DFT results

cubic dysprosia, Li replacing Dy (Li_Dy), at the 8a Wyckoff position with 6 O nearest neighbours, average distance 2.28 Å by DD-RSH-CAM (remark: this charge state isn't settled) -> distance from the Li atom to its nearest neighbour, O (charge +3) 1.89 Å, displacement of the Li atom from the lattice site (charge +3) 0.66 Å, distance from the Li atom to its nearest neighbour, O (charge +2) 1.94 Å, displacement of the Li atom from the lattice site (charge +2) 0.77 Å, distance from the Li atom to its nearest neighbour, O (charge +1) 1.91 Å, displacement of the Li atom from the lattice site (charge +1) 0.70 Å